{"compound": "interstitial oxygen close to the interface of o-Hf0.5Zr0.5O2(100) with amorphous SiO2", "system": "0.4 Å into the orthorhombic Hf0.5Zr0.5O2 from interface 2, bonded to 1 Hf + 1 Si + 1 Zr at charge +2, bonded to 1 Hf + 1 Si + 1 Zr at charge -2, Fermi level at the VBM of orthorhombic Hf0.5Zr0.5O2, against O2 molecules", "method": "HSE06 hybrid DFT", "remark": "one site in one model; its rebonding leaves an atom further out short of a bond; the defect moves or rebonds away from this site; its depth differs with its charge; not checked against measurements", "formation energy (charge +2) [eV]": -2.13}
{"compound": "otherwise unpassivated InP(110) surface", "system": "reaction CH3* → CH2* + H* (decomposition of an adsorbed fragment; the group's H moves to a surface P atom that is three or more bonds from its site, and its C atom bonds to a surface In atom that is two bonds from its site) at two bonded surface atoms (In-CH3 and P-H), surface supercell of 1.47 nm²", "method": "transition-state theory on HSE06-D3(BJ)//r²SCAN+rVV10", "remark": "r2SCAN+rVV10 missed its lab check on barriers", "log10 of the rate constant of crossing the barrier in s⁻¹ (400 °C)": -9.2, "log10 of the rate constant of crossing the barrier in s⁻¹ (550 °C)": -5.2, "log10 of the rate constant of crossing the barrier in s⁻¹ (700 °C)": -2.5}
{"compound": "aluminium arsenide (AlAs)", "system": "H-O pair (H_{i}–O_{As}), charge +2, Cs symmetry, local vibrational mode: the 7th highest of 7, in a phonon gap", "method": "r2SCAN meta-GGA", "remark": "its lab check passed, but had no case like this", "harmonic wavenumber [cm-1]": 238, "harmonic wavenumber (¹⁸O in place of ¹⁶O at the defect's O) [cm-1]": 236}
{"compound": "zinc-blende GaSb", "space_group": "F-43m", "system": "Si on Sb's site next to a vacancy of Sb, charge 0, C1 symmetry, local vibrational mode: the 3rd highest of 3", "method": "RPBE at r²SCAN's lattice", "harmonic wavenumber (64-site cell, one k-point) [cm-1]": 318}
{"compound": "indium zinc oxide (amorphous, 5 In per 1 Zn)", "system": "In atom (neighbours O at 2.01, 2.03, 2.24 and 2.43 Å; nearest metal In at 2.99 Å; 3.12 Å from the defect) with the most spin in its sphere at an O vacancy holding one H (charge 0; as H on metal; the missing O was bonded to 3 In; nearest metals In at 2.1 Å, In at 2.1 Å, In at 2.2 Å, In at 3.1 Å and Zn at 3.5 Å)", "method": "r2SCAN meta-GGA", "remark": "not checked against measurements; a learned potential made the glass; the structure isn't a minimum in HSE06; it may ionize in a larger cell; this method's Ga and In couplings were 30 to 70% too small in two measured radicals; the isotropic part lacks core polarization; this form is never the stable one in HSE06", "isotropic ¹¹⁵In hyperfine coupling [MHz]": 2755, "principal ¹¹⁵In hyperfine value (smallest in size) [MHz]": 2668, "principal ¹¹⁵In hyperfine value (middle in size) [MHz]": 2672, "principal ¹¹⁵In hyperfine value (largest in size) [MHz]": 2924}
{"compound": "α-quartz SiO2", "space_group": "P3221", "system": "P on Si's site next to a vacancy of Si, in its lowest form at each charge", "method": "DD-r²SCAN", "remark": "depends on the cell's size; not checked against measurements", "relaxation volume (charge 0) [Å³]": -10.5}
{"compound": "aqueous cleavage of the Si-N bond of Si(OSiH3)(NH2)2-NHSiH3 (a cluster model of silicon oxynitride) by HO2⁻ (keeping its O-O bond)", "system": "3 extra explicit H2O, [etchant] = 1 M, associative pathway", "method": "ωB97M-V/SMD//B3LYP-D4", "remark": "this method missed its lab check; the change with temperature is unreliable; ωB97M-V's Si-N barriers are far below those from measured etch rates", "Gibbs energy barrier at 80 °C (largest rise from the reactants or any minimum reached first) [kJ/mol]": 57.2, "log10 of the Eyring rate per bond in s⁻¹ (80 °C, 1 mol/L of etchant)": 4.4}
{"compound": "tetragonal niobium trialuminide (NbAl3)", "space_group": "I4/mmm, tetragonal", "system": "D0₂₂ structure, equibiaxial tension in (110), normal direction relaxed", "method": "r2SCAN meta-GGA", "strain energy (at 0.8% biaxial strain) [meV/atom]": 2.2, "strain energy (at 2% biaxial strain) [meV/atom]": 13.2, "strain energy (at 4% biaxial strain) [meV/atom]": 49.8, "strain energy (at 6% biaxial strain) [meV/atom]": 106.1, "strain energy (at 8% biaxial strain) [meV/atom]": 178.3, "strain energy (at 10% biaxial strain) [meV/atom]": 263.4}
{"compound": "cubic elemental silicon (Si)", "space_group": "Fd-3m, cubic", "system": "substitutional Ag on the Si site at the 30° Shockley partial dislocation, Burgers vector 1/6⟨112⟩, line along ⟨110⟩, glide plane (111), core structure: glide set, with its core atoms paired along the line, one defect per 15.4 Å of line", "method": "r2SCAN meta-GGA", "distance from Ag to its nearest atom (at the core, charge -1) [Å]": 2.42, "Löwdin charge of Ag (at the core, charge -1) [e]": 0.73, "distance of its best site from the core's centre (charge -1) [Å]": 2.0, "excess Voronoi volume of its best site in the clean core (charge -1) [%]": 8.2}
{"compound": "trigonal niobium subnitride (Nb2N)", "space_group": "P-31m, trigonal", "system": "W_{i} diffusion", "method": "PBEsol on r²SCAN geometries", "remark": "not checked against measurements; a lower path may be missing", "migration barrier (within the (001) plane) [eV]": 2.13, "upper bound on the migration barrier (in all three dimensions) [eV]": 2.29}
{"compound": "H transfer to the surface (Si2H6* → SiH3SiH2* + H*) on the Si-terminated Mo3Si(110) slab with a preadsorbed F layer of 17.7 atoms nm⁻²", "system": "A = 1.35 nm²", "method": "optB88-vdW//rev-vdW-DF2", "remark": "the same calculation in rev-vdW-DF2 missed its lab check on clean surfaces' barriers; the surface itself rearranges; the layer rearranges into a higher form than its reference, and a lower one may exist", "energy of the transition state relative to the gas-phase reactant [eV]": 2.09}
{"compound": "lone iridium adatom at a B step on Ir(111) whose edge has zinc in every second site", "method": "RPBE", "remark": "the same calculation in r2SCAN+rVV10 missed its lab check on barriers; the adatom is metastable, as it's lower once it enters or rearranges the surface; the added element's arrangement is assumed", "barrier for descending the step by exchange, from its upper edge [eV]": 0.475, "Ehrlich-Schwoebel barrier by exchange (descent saddle less terrace saddle) [eV]": -0.198}
{"compound": "PtSSe-on-PtSe2 bilayer, AbC CbA stacked, with the PtSSe layer ordered Se-Pt-S upward", "system": "stacking listed bottom to top, anions in uppercase, layers strained to a common in-plane lattice constant", "method": "HSE06-D3(BJ) on r²SCAN+rVV10 geometries", "remark": "not checked against measurements", "electrostatic potential step (vacuum above minus below) [mV]": -760.4}
{"compound": "reaction Rh(CH2CHCH2)(CO)2* → Rh(CO)2* + CH2CHCH2* on the Al/Rh termination of RhAl(110) precovered by H at 7.9 per nm²", "system": "A = 1.01 nm²", "method": "rev-vdW-DF2", "remark": "this method missed its lab check on clean surfaces' barriers; the surface itself rearranges; the layer rearranges into a higher form than its reference, and a lower one may exist", "activation barrier from the adsorbed reactant [eV]": 1.88, "energy of the transition state relative to the gas-phase reactant [eV]": -0.35, "energy of the transition state less that on the clean surface, both relative to the gas [eV]": 2.07}
{"compound": "monoclinic InAl7N8", "space_group": "Cm, monoclinic", "system": "substitutional Pb impurity at the Al site, alloy with ordered site occupancy, 2a crystallographic site with 4 adjacent nitrogen atoms, 1.91 Å away on average", "method": "r2SCAN meta-GGA", "Bader charge of the Pb atom (defect charge +1) [e]": 1.59, "Bader charge of the Pb atom (defect charge 0) [e]": 1.21, "Bader charge of the Pb atom (defect charge -1) [e]": 0.95}
{"compound": "the reaction SiCl2I2* → SiCl2I* + I* on Si/Ti-terminated Ti5Si3(0001)", "method": "harmonic transition-state theory on r²SCAN+rVV10//rev-vdW-DF2", "remark": "the same calculation in rev-vdW-DF2 missed its lab check on barriers; run without spin, with rev-vdW-DF2's change with spin added; the program warned about an electronic state; it probably has a faster way to split; a reactant or product has no intact minimum", "log10 of the backward rate constant in s⁻¹ (300 °C, per site at unit coverages)": -10.1}
{"compound": "Ti substituting for Si at the coincidence interface of tetragonal MoSi2(110) with Ti-terminated TiN(111)", "system": "one solute atom per 0.71 nm², matched at 4:9 surface cells, rotated by 0.1°, TiN strained by 0.9% and 0.6%", "method": "DFT (PBEsol)", "remark": "the same calculation in r2SCAN missed its lab check; an idealized interface, with no sites tried inside the TiN; the conductor would break within itself first", "Rice-Wang change in the work of separation per solute atom (negative if embrittling) (solute on the MoSi2 fracture surface) [eV]": -0.79}
{"compound": "ferroelectric orthorhombic hafnium dioxide", "system": "substitutional Lu impurity at the Hf site, charge 0, spin 1/2, about C1 symmetry, nucleus: Hf with 7 O at 2.03 to 2.21 Å, 2.18 Å from the atom with the most spin", "method": "DD-PBE0 on HSE06 geometries", "remark": "a lower, rearranged state exists; the defect's images may have set the spin's place; the electron may be partly the host's own; the isotropic part lacks core polarization", "isotropic ¹⁷⁷Hf hyperfine coupling a [MHz]": -22.3, "axial ¹⁷⁷Hf hyperfine coupling b (A∥ = a + 2b) [MHz]": 0.70}
{"compound": "shorted capacitor of tetragonal (P4mm) BaTiO3 (001) on SrO-ended SrRuO3(001) and under Au(001)", "system": "slab of 17 cation planes, TiO2-terminated, cubic perovskite SrRuO3 and fcc Au strained to fit the film, sharp single-domain model, P directed toward the bottom interface", "method": "r²SCAN+rVV10", "remark": "not checked against measurements; sensitive to the k-mesh; a band edge is near the Fermi level in r2SCAN+rVV10, so carriers may spill into the film", "out-of-plane electric field in the film (negative if it opposes the polarization) [MV/cm]": 0.0}
{"compound": "first transition state in the aqueous cleavage of the Si-C bond of Si(OSiH3)2(OH)-CH3 (a cluster model of a low-k organosilicate) by two HF", "system": "3 further explicit waters, etchant at 1 mol/L, its parts already together, associative path; at this point: Si-F forms and H transfer", "method": "B3LYP-D4/C-PCM", "Si-C distance (bond to the leaving group) [Å]": 1.856, "magnitude of the imaginary frequency [cm-1]": 139, "Si-F distance (forming bond) [Å]": 2.111, "angle between the forming bond and the bond to the leaving group [degrees]": 83}
{"compound": "single Hf adatom at an A step (with a square microfacet) of Os(0001)", "method": "transition-state theory on RPBE with r²SCAN+rVV10's prefactor", "remark": "the same calculation in r2SCAN+rVV10 missed its lab check on barriers", "rate per path of hopping along the step's foot (25 °C) [s⁻¹]": 0.25, "rate per path of hopping along the step's foot (100 °C) [s⁻¹]": 100, "rate per path of hopping along the step's foot (250 °C) [s⁻¹]": 98000, "rate per path of hopping along the step's foot (400 °C) [s⁻¹]": 4.4e+06}
{"compound": "amorphous Zr2Al2O7", "system": "reaction Zr-O + H2 → Zr-H + H-O of one molecule with one Zr-O bond, at one 2.16 Å bond picked as typical, with the attacked Zr bonded to 6 O, and the leaving O to 1 Al and 2 Zr at angles of 117° and 125° to the bond", "method": "r²SCAN+rVV10", "remark": "this method missed its lab check on reaction energies; a learned potential made the glass; other bonds change too; the search is unsure in glasses with a metal; the attacked bond doesn't fully break", "reaction energy (from the free gas and the empty glass, negative if favourable) [eV]": 1.64}
{"compound": "adsorbed Al(C2H5)2 splitting into adsorbed Al(C2H5) and C2H5 on the η2-CuAl(001) slab (Al/Cu-terminated, axes b < c < a)", "method": "r²SCAN+rVV10//rev-vdW-DF2", "remark": "this method puts whole depositions too far uphill", "reaction energy (each species adsorbed separately) [eV]": -0.01}
{"compound": "wurtzite AlN", "space_group": "P63mc", "system": "Sc on Al's site next to interstitial N, charge +2, spin 1/2, about Cs symmetry, nucleus: Sc with 6 N at 2.00 to 2.34 Å, part of the defect, 2.33 Å from the atom with the most spin", "method": "r²SCAN on HSE06 geometries", "remark": "transition-metal guests' couplings missed their lab check", "isotropic ⁴⁵Sc hyperfine coupling a [MHz]": -14.7, "axial ⁴⁵Sc hyperfine coupling b (A∥ = a + 2b) [MHz]": 1.21}
{"compound": "the aqueous cleavage of the Ge-O bond of Ge(GeH3)(OH)2-OGeH3 (a cluster model of germanium's native oxide) by F⁻", "system": "3 further explicit waters, etchant at 1 mol/L, associative path", "method": "B3LYP-D4/C-PCM", "remark": "this method missed its lab check", "Gibbs energy rise at 25 °C (between the two points that set ωB97M-V's barrier) [kJ/mol]": 76.9}
{"compound": "Si2Cl6* dissociating to SiCl2SiCl3* and Cl* on δ-Ni2Si(100) (b < a < c), Ni-terminated and precovered with 22.9 Ni/nm²", "system": "A = 1.05 nm²", "method": "harmonic transition-state theory on optB88-vdW//rev-vdW-DF2", "remark": "the same calculation in rev-vdW-DF2 missed its lab check on clean surfaces' barriers; the saddle is mainly another motion than the bond's breaking; may be too fast, as any rise to the separated fragments isn't counted", "log10 of the forward rate constant in s⁻¹ (200 °C)": 11.7, "log10 of the forward rate constant in s⁻¹ (300 °C)": 11.8, "log10 of the forward rate constant in s⁻¹ (400 °C)": 11.9, "log10 of the reaction probability per collision from the gas (300 °C)": 0.0}
{"compound": "amorphous SiOCN with 11% H (modelled as Si40O40N18C10H14)", "system": "reaction Si-C + H2S → Si-SH + H-C of one molecule with one Si-C bond, at one 2.03 Å bond picked for a low transition state, with the attacked Si bonded to 1 O, 1 N and 2 C, and the leaving C to 4 Si at angles of 99°, 115° and 116° to the bond, at the transition state", "method": "r²SCAN+rVV10", "remark": "the glass is a bond-switching model; the highest of 2 saddles", "imaginary wavenumber with the rest of the glass held still [cm-1]": 370, "distance from the attacked Si to the leaving C [Å]": 2.38, "distance from the attacked Si to the molecule's S [Å]": 3.31, "distance from the molecule's S to the transferred H [Å]": 2.04, "distance from the leaving C to the transferred H [Å]": 1.28}
{"compound": "β-Si3N4(0001) with respective NH2 and NH surface densities of 6.0 and 6.0 nm⁻²", "system": "reaction N-SiH2(NHtBu)* + H → N-SiH2* + tBuNH2 (ligand's removal by a hydrogen atom; following N-H* + SiH2(NHtBu)2 → N-SiH2(NHtBu)* + tBuNH2; the grafted Si is bonded to one NH of the surface), simulation cell of area 1.50 nm²", "method": "rev-vdW-DF2//r²SCAN+rVV10", "remark": "not checked against measurements", "reaction energy (from the separated reactants to the separated products) [eV]": -0.28}
{"compound": "gas-phase dissociative ionization e⁻ + TeH(SMe) → TeH + SMe⁺ (rearranged) + 2 e⁻", "method": "B2GP-PLYP-D3(BJ)//ωB97X-D3(BJ)", "remark": "not checked against measurements", "thermochemical threshold energy at 0 K [eV]": 9.93}
{"compound": "C40 VSi2(0001) / 4 atomic planes of hcp Ru(0001) / C40 VSi2(0001) junction", "system": "bottom-up layer order, 1:3:1 surface-cell ratio, up to 2.2% applied strain, close-packed rows parallel", "method": "RPBE", "remark": "the same calculation in r2SCAN missed its lab check; an idealized interface", "work of adhesion (between the lower VSi2 and the Ru) [J/m²]": 4.18, "work of adhesion (between the Ru and the upper VSi2) [J/m²]": 4.18}
{"compound": "cubic metallic silver (Ag)", "space_group": "Fm-3m, cubic", "system": "substitutional Ti atom", "method": "r2SCAN meta-GGA", "remark": "not checked against measurements", "solution energy (against bulk Ti) [eV]": 0.64}
{"compound": "Ti(N(CH3)2)2Cl2 adsorbed on Si-terminated C54-TiSi2(111) precovered with 8.8 Si per nm²", "system": "A = 1.82 nm²", "method": "RPBE//rev-vdW-DF2", "remark": "the same calculation in rev-vdW-DF2 missed its lab check on clean surfaces; the search may have missed a lower arrangement of the layer", "adsorption energy (negative if bound) [eV]": 0.46}